Computed values

When Cu7In in Fm-3m is calculated with r²SCAN, the lattice parameter a is 7.405 angstrom.
When Ba3Cu6SiGe2 in C2/m is calculated with HSE06, the formation energy from the elements is -0.3 eV/atom.
We ran PBEsol on Si substituting for P (site 2 of 2) in LiTiP2O7 in P21 (1 in 8) (remark: doubtful: the cell isn't fully relaxed) and found that its energy of substitution is -2.5 eV.
We ran LDA on the (110) LaGa4Al surface in Cmcm (4.3 Å film) and found that its electron work function is 3.5 eV.
When Ba2CaBiO6 in R-3 is calculated with rev-vdW-DF2, the mean density of states in a window of roughly ±0.4 eV centred on EF is 0.841 states/eV per atom.
When YTi2Pd9 in P4/mmm is calculated with rev-vdW-DF2, the mean density of states in a window of roughly ±0.4 eV centred on EF is 0.356 states/eV per atom.
We ran Stillinger-Weber (force field) on the (010) Cd3HgSe4 surface in Pmn21 (14.9 Å film) and found that its surface energy is 0.6 J/m^2.
When nickel at the chromium position (Ni(Cr)) in CrCuAl2 in P4/mmm (1 in 8) is calculated with r²SCAN, the mean density of states in a window of roughly ±0.4 eV centred on EF is 0.391 states/eV per atom, the spin polarization ratio near the Fermi energy is 5.86 %, the M_tot per cell is 16.83 μ_B and the highest spin moment of any atom is 2.918 μ_B.
We ran PBEsol on a neutral beryllium monovacancy (V(Be)) (site 1 of 4) in Be4CdZn3Te8 in P3m1 (48-atom cell) (remark: doubtful) and found that its M_tot per cell is 0.360 μ_B and its highest spin moment of any atom is 0.035 μ_B.
When silver at the platinum position (Ag(Pt)) (next to 12 Pt) in MoPt4 in I4/mmm (2.78% Ag) is calculated with HSE06, the mean density of states in a window of roughly ±0.4 eV centred on EF is 0.692 states/eV per atom.
We ran HSE06 on a neutral silver monovacancy (V(Ag)) in Sr3Ag2Ga7 in C2/m (36-atom cell, from the pure elements) (remark: doubtful: it includes the strain energy of another functional's geometry) and found that its E_f is 0.6 eV.
We ran r²SCAN on Y3Ga2Sn2 in C2/m and found that its formation energy from the elements is -0.8 eV/atom.
When a neutral magnesium-on-zinc antisite (Mg(Zn)) in MgZn2Te3 in I-4m2 (30-atom cell, from the pure elements) is calculated with r²SCAN, the E_f is -1.0 eV.
We ran PBEsol+DMFT on VW3N4 in Pmm2 and found that its largest long-lived d-shell local moment in the paramagnetic state is 0.242 μ_B and its max. instantaneous d moment is 1.759 μ_B.
We ran PBEsol on Ag4SnSb in P4/mmm and found that its mean density of states in a window of roughly ±0.2 eV centred on EF is 0.333 states/eV per atom.
We ran rVV10 on a two-dimensional structure of GeSe in R-3m (1 layer) (remark: doubtful) and found that its orientationally averaged effective hole mass (harmonic average) is 1.809 m0.
When the (101) surface of Fe4CoSi in P4/mmm (10.6 Å film) is calculated with HISS, the mean density of states in a window of roughly ±0.2 eV centred on EF is 0.194 states/eV per atom, the spin polarization ratio near the Fermi energy is 15.17 % and the highest spin moment of any atom is 3.262 μ_B.
We ran HSE12s on manganese at the iridium position (Mn(Ir)) in La5Ir2O12 in C2/m (1 in 4) and found that its mean density of states in a window of roughly ±0.4 eV centred on EF is 0.001 states/eV per atom, its M_tot per cell is 2 μ_B and its highest spin moment of any atom is 2.888 μ_B.
When the (100) surface of Zn5S2SeTe2 in I-4m2 (8.1 Å film) is calculated with r2SCAN+rVV10, the theoretical direct band gap is 1.882 eV.
When a neutral zirconium monovacancy (V(Zr)) (4-fold site) in Zr2TiN2 in C2/m (30-atom cell) is calculated with HISS, the mean density of states in a window of roughly ±0.4 eV centred on EF is 0.299 states/eV per atom.
When the (001) surface of Bi2O2S in Pnnm (9.5 Å film) is calculated with LDA (remark: doubtful: it includes the strain energy of another functional's geometry), the surface energy is 1.0 J/m^2.
When the (010) ZrTi2SiO8 surface in Cmmm (9.7 Å film) is calculated with r²SCAN, the conduction band minimum below the vacuum level is 5.5 eV.
We ran PBEsol on chlorine at the selenium position (Cl(Se)) (next to 2 Pt and 1 Ta) in a sheet of TaPtS2Se2 (25% Cl) and found that its thickness between the outermost atoms is 3.485 angstrom, its ⟨d⟩ from the doped site to its 3 NNs is 2.913 angstrom and its relative change in area per atom is 0.403 %.
When cerium at the titanium position (Ce(Ti)) in TiO2-II in Pbcn (1 in 8) is calculated with PBEsol, the lattice parameter a is 4.641 angstrom, the unit-cell edge length b is 5.548 angstrom, the c-axis lattice parameter is 4.975 angstrom, the ⟨d⟩ from the doped site to its 6 NNs is 2.208 angstrom and the relative change in mean atomic volume is 5.275 %.